* Mg2ZnS2Se (Cmc21): r2SCAN ΔHf -1.38 eV atom⁻¹
* NiSiO3 (C2/c): r2SCAN+rVV10 ΔHf -2.29 eV atom⁻¹
* HfTaNb2S8 (#12), 2D sheet, 1 layer: r2SCAN (remark: doubtful: it includes the strain energy of another functional's geometry) ΔHf -1.32 eV atom⁻¹
* MnFe3Se4F4 (P3m1): r2SCAN+rVV10 (remark: doubtful: it includes the strain energy of another functional's geometry) ΔHf -1.21 eV atom⁻¹
* Ba3Ni2RuIr3As6 (#22): PBEsol ΔHf -0.65 eV atom⁻¹
* YPt4Ge (#51): HSE06 (remark: doubtful: it includes the strain energy of another functional's geometry) ΔHf -0.91 eV atom⁻¹
* RbKN6 (I422): PET-OMat-S (machine-learned potential) ΔHf -0.23 eV atom⁻¹
* ordered Ba0.5Sr1.5RhH5 (#25): PBEsol ΔHf -0.60 eV atom⁻¹
* Fe5AlSi4 (#123): HSE06 (remark: doubtful: it includes the strain energy of another functional's geometry) ΔHf -0.01 eV atom⁻¹
* Au5Ag2In3 (#15): PBEsol ΔHf -0.11 eV atom⁻¹
* Li2CaMgBr6 (#146): MS2 (remark: doubtful: it includes the strain energy of another functional's geometry) ΔHf -1.83 eV atom⁻¹
* BaCa2Au2 (I4/mmm): PBEsol ΔHf -0.58 eV atom⁻¹
* Mg3ZrPt2 (Pmc21): PBEsol ΔHf -0.69 eV atom⁻¹
* Pt12SiGe3 (P-42m): r2SCAN ΔHf -0.35 eV atom⁻¹
* Sn2Ge3Te5 (Cm): r2SCAN (remark: doubtful: it includes the strain energy of another functional's geometry) ΔHf -0.10 eV atom⁻¹
* FeIr2Al4 (#123): PBEsol ΔHf -0.62 eV atom⁻¹
* As4Se3O4 (#38): SCAN+rVV10 (remark: doubtful: it includes the strain energy of another functional's geometry) ΔHf -0.48 eV atom⁻¹
* Ti5S4 (#87): PET-OMAD-S (machine-learned potential) ΔHf -1.43 eV atom⁻¹
* La2Sc4Ge3O2 (I4/mmm): r2SCAN+rVV10 ΔHf -1.86 eV atom⁻¹
* ordered Ta0.5Nb0.5W2 (#164): LDA (remark: doubtful: it includes the strain energy of another functional's geometry) ΔHf -0.07 eV atom⁻¹
* LaGa3 (C2/m): r2SCAN+D4 ΔHf -0.69 eV atom⁻¹
* Cd2ZnS2Te (#8): LDA (remark: doubtful: it includes the strain energy of another functional's geometry) ΔHf -0.57 eV atom⁻¹
* CoMgIn3 (#221): PET-OMat-S (machine-learned potential) ΔHf 0.08 eV atom⁻¹
* Hf4Nb3C7 (#12): r2SCAN ΔHf -1.00 eV atom⁻¹